Calculated properties

* TaMoN2 [Pmm2], Pmm2 order with 50% unlike pairs: DFT-LDA density of states within about 0.4 eV of the Fermi energy 0.392 states/eV per atom
* Fe3InSn2 [P6/mmm], at 16 GPa: r²SCAN density of states within about 0.4 eV of the Fermi energy 0.365 states/eV per atom, max. atomic spin moment ms 2.162 Bohr magnetons
* Co3Sn4 [C2/m], spins ferromagnetic: GGA-PBEsol density of states within about 0.4 eV of the Fermi energy 0.951 states/eV per atom, spin polarization around the Fermi energy -20.61 %, max. atomic spin moment ms 0.417 Bohr magnetons
* In5AlP3Sb3 [Amm2], +2.4% uniaxial strain along [010]: r²SCAN density of states within about 0.4 eV of the Fermi energy 0.347 states/eV per atom, strain energy Es 4.676 meV per atom, σ (uniaxial, tension positive) 2.516 GPa
* ZrPd6Ga [Amm2]: r²SCAN density of states within about 0.4 eV of the Fermi energy 0.401 states/eV per atom
* CdHgSe2 [P4/mmm]: TM density of states within about 0.4 eV of the Fermi energy 0.290 states/eV per atom
* NbWSe5 [P21/m], +0.8% biaxial strain in the (100) plane: r2SCAN+rVV10 density of states within about 0.4 eV of the Fermi energy 0.181 states/eV per atom, strain energy Es 1.189 meV per atom, ⟨σ∥⟩ (tension positive) 1.157 GPa
* Ba3ScTi2O9 [P-3m1], on the lattice of Ba3ScMn2O9: GGA-PBEsol density of states within about 0.4 eV of the Fermi energy 0.552 states/eV per atom